When the (10-12) facet of Mg2 O3 Zn1 in P-3m1, #164 (outermost layer Mg2 O3 Zn1, subsurface Mg2 O3 Zn1) is calculated with DFT-r2SCAN, the energy separation of unfilled surface states below the conduction-band bottom is 0.47 eV and the mean in-plane tensile surface stress is 3.8 N/m.

We ran DFT-r2SCAN on a chemically disordered alloy of Ti0.375Hf0.625O2 in P21/c, #14 and found that its alloy formation energy relative to the end members is 22.7 meV atom⁻¹, its enthalpic interaction parameter is 0.291 eV per shared site, its density is 8.18 g/cm^3 and its deviation from Vegard's law, (V − V_Vegard)/V_Vegard is 1.1 %.

We ran DFT-HSE06 on W on Nb's site in fergusonite LuNbO4 in C2/c and found that its trap level E_t − E_v (+/0) is 3.79 eV, its trap depth E_c − E_t (+/0) is 1.43 eV, its trap level E_t − E_v (0/-) is 4.67 eV and its trap depth E_c − E_t (0/-) is 0.55 eV.

We ran r2SCAN with HSE06 band edges on Fe on the Ga site in Au1 Ga1 S2 in Cc, #9 and found that its trap level E_t − E_v (0/-) is 0.77 eV and its trap depth E_c − E_t (0/-) is 1.38 eV.

When Fe on the Zn site in wurtzite-kesterite Ag2ZnSiS4 (growth conditions giving the lowest defect formation energy) is calculated with r2SCAN with HSE06 band edges, the formation energy at the VBM for charge state +1 is -0.82 eV, the formation energy at the VBM for charge state 0 is 0.02 eV and the formation energy at the VBM for charge state -1 is 2.60 eV.

When the (101) surface of CaAgSb in Pnma (ending in Sb over Ca) is calculated with DFT-r2SCAN, the Δz of surface Sb (positive away from the slab center) is 0.04 Å.

We ran DFT-r2SCAN on the (010) facet of Co3 Ge4 in C2/m, #12 (outermost layer Co3 Ge4, subsurface Co3 Ge4) and found that its electron work function is 4.58 eV.

We ran DFT-r2SCAN on the (11-1) facet of monoclinic disilver carbonate (outermost layer AgO, subsurface C) and found that its surface energy is 0.37 J/m^2.